When TiO2 in the rutile structure with V on 2 of the Ti sites and N on 2 of the O sites in 8 formula units (lowest-energy configuration found, relaxed to zero stress, space group P1, parent rutile axes with a ≤ b) is calculated with LDA (remark: not checked against measurements; the cell is polar, so this may be a frozen ferroelectric's response; undoped rutile TiO2 comes out much too soft; includes local shifts around the defects), the ionic polarization calculated from formal charges is 35.9 μC/cm².
When perovskite SrTiO3 with 1 In and 1 Nb both substituting for Ti per 4 formula units (zero-stress geometry in P1, lowest-energy atomic arrangement found, axes chosen so that apc ≤ bpc ≤ cpc) is calculated with r2SCAN+rVV10 (remark: not checked against measurements; functionals disagree on how polar it is; the cell is polar, so this may be a frozen ferroelectric's response; omits the quantum motion that keeps real SrTiO3 non-polar; includes local shifts around the defects), the ionic polarization calculated from formal charges is 10.4 μC/cm².
We ran LDA on rutile-type TiO2 with 1 Al and 1 Ta substituted on the Ti sublattice per 8-formula-unit cell (lowest-energy arrangement identified, zero stress, space group Cm (No. 8), axes of the ideal rutile cell with a ≤ b) (remark: not checked against measurements; the cell is polar, so this may be a frozen ferroelectric's response; undoped rutile TiO2 comes out much too soft; includes local shifts around the defects) and found that its ionic polarization calculated from formal charges is 6.7 μC/cm².
When rutile TiO2 with 2 Ti replaced by Lu and 1 oxygen vacancy in a supercell of 16 formula units (lowest-energy configuration found, relaxed to zero stress, space group P1, parent rutile axes with a ≤ b) is calculated with r2SCAN+rVV10 (remark: not checked against measurements; the rutile cell can't hold a distortion that may lower it; the cell is polar, so this may be a frozen ferroelectric's response; undoped rutile TiO2 comes out much too soft; includes local shifts around the defects), the ionic polarization calculated from formal charges is 10.3 μC/cm².